Computed values

When tetragonal CaIrP2Ru (space group I-4m2, tetragonal) is calculated with r2SCAN, the states at the Fermi level is 0.28 per eV per atom.